DFT results

Ca2MgZn4Ge3 (space group P-4m2), substitutional silver impurity at the magnesium site, 1 in 4 by r²SCAN → substitution energy 0.22 eV
VCrFe4Pt18 (space group I4/mmm) by PET-OMat-S (machine-learned potential) (remark: not the ground state) → shear modulus (Hill average) 82.88 GPa, Young's modulus (Hill average) 218.6 GPa, highest zone-centre vibration of the computed cell 207.3 cm⁻¹, energy of mixing from VFe2Pt9 and CrFe2Pt9 in the P4/mmm structure -1.109 meV/atom, Poisson's ratio (Hill average) 0.319, longitudinal speed of sound in a polycrystal 4.181 km/s
Ti3IrO (space group I4/mcm), substitutional iron impurity at the iridium site, 1 in 8 by SOGGA (remark: doubtful: it includes the strain energy of another functional's geometry) → substitution energy 1.47 eV
Cs3Te2Se2 (space group P-1), (110) surface, 13.1 Å film by vdW-DF3-opt1 (remark: doubtful: it includes the strain energy of another functional's geometry) → surface energy 0.19 J/m²
Mn2FePtNiPd7 (space group Cm) by r²SCAN → net magnetic moment 1.23 μB per atom
Hf3Zr2S6Te4 (space group P1), neutral antisite tellurium on the sulfur sublattice (site 6 of 6), 30-atom cell by r²SCAN+D3(BJ) → mean outward shift of the defect site's first shell of neighbours 0.074 Å, largest shift of a host atom 0.109 Å
CoNi3CuAl5 (space group P4mm), substitutional zinc impurity at the nickel site (site 1 of 3), 1 in 12 by r²SCAN → density of states within about 0.4 eV of the Fermi level 0.331 states/eV per atom, spin polarisation near the Fermi level 4.36 %, largest spin moment on one atom 0.715 μB
SrYIr4 (space group F-43m), substitutional scandium impurity at the yttrium site, 1 in 4 by PBEsol → density of states within about 0.4 eV of the Fermi level 0.772 states/eV per atom